Calculated properties

1. near-interface Ge dangling bond backed by three Ge, GeO2 on Ge(110), 0.8 Å into the Ge from interface 2, total charge 0, reaction: Ge• + H2 → Ge-H + H: HSE06 (remark: one path at one site in one model; not checked against measurements) ΔE_rxn (separated reactants → separated products) 1.50 eV
2. •Ga≡As3 defect near the HfO2/GaAs(110) interface, 1.0 Å into the GaAs from interface 2, the lower (110) face of GaAs against HfO2, total charge 0, reaction: Ga• + H2 → Ga-H + H: RPBE (remark: one path at one site in one model; not checked against measurements) ΔE_rxn (separated reactants → separated products) 1.82 eV
3. dangling bond on a Ga atom back-bonded to two As and one O, near the interface between Al2O3 and In0.5Ga0.5As(001) terminated by cations, 0.5 Å into the In0.5Ga0.5As from interface 2, the lower cation-terminated (001) face of In0.5Ga0.5As against Al2O3, total charge 0, reaction: Ga• + HF → Ga-F + H: HISS (remark: one path at one site in one model; not checked against measurements) ΔE_rxn (separated reactants → separated products) 0.36 eV
4. near-interface Si dangling bond (back bonds: 2 Si, 1 O) in SiO2 on Si(001), 1.2 Å into the Si from interface 1, total charge 0, reaction: Si• + H2 → Si-H + H: LC-ωPBE (remark: one path at one site in one model; the same calculation in HSE06 missed its lab check) ΔE_rxn (separated reactants → separated products) 0.79 eV
5. near-interface Si dangling bond (back bonds: 2 Si, 1 O) in Al2O3 on Si(001), 0.6 Å into the Si from interface 2, the lower (001) face of Si against Al2O3, total charge 0, reaction: Si• + HCl → Si-Cl + H: HISS (remark: one path at one site in one model; an end point may not be fully relaxed; not checked against measurements) ΔE_rxn (separated reactants → separated products) 0.31 eV
6. near-interface Si dangling bond (back bonds: 2 N, 1 O) in Si2N2O on Si(001), 3.5 Å into the amorphous Si2N2O from interface 1, total charge 0, reaction: Si• + HF → Si-F + H: r²SCAN (remark: one path at one site in one model; an end point may not be fully relaxed; not checked against measurements) ΔE_rxn (separated reactants → separated products) -0.74 eV
7. near-interface Si dangling bond backed by three Si, HfSiO4 on Si(001), 0.6 Å into the Si from interface 1, the upper (001) face of Si against HfSiO4, total charge 0, reaction: Si• + HF → Si-F + H: LC-ωPBE (remark: one path at one site in one model; not checked against measurements) ΔE_rxn (separated reactants → separated products) 0.30 eV
8. near-interface Ge dangling bond (back bonds: 2 Ge, 1 O) in Al2O3 on Ge(001), 0.9 Å into the Ge from interface 1, the upper (001) face of Ge against Al2O3, total charge 0, reaction: Ge• + HF → Ge-F + H: HSE06 (remark: one path at one site in one model; not checked against measurements) ΔE_rxn (separated reactants → separated products) 1.01 eV
9. Si₂Ge≡Ge• centre near the SiO2/relaxed Si0.5Ge0.5(001) interface, 0.9 Å into the Si0.5Ge0.5 from interface 1, total charge 0, reaction: Ge• + H2 → Ge-H + H: RPBE (remark: one path at one site in one model; the same calculation in HSE06 missed its lab check) ΔE_rxn (separated reactants → separated products) 1.50 eV
10. a Si dangling bond (backed by three Si) near the interface of SiO2 on Si0.75Ge0.25(001) strained to Si, 0.8 Å into the Si0.75Ge0.25 from interface 2, total charge 0, reaction: Si• + HF → Si-F + H: RPBE (remark: one path at one site in one model; not checked against measurements) ΔE_rxn (separated reactants → separated products) 0.73 eV
11. a Ge dangling bond (backed by two Si and one Ge) near the interface of SiO2 on relaxed Si0.25Ge0.75(001), 0.9 Å into the Si0.25Ge0.75 from interface 1, total charge 0, reaction: Ge• + HCl → Ge-Cl + H: r²SCAN (remark: one path at one site in one model; not checked against measurements) ΔE_rxn (separated reactants → separated products) 1.03 eV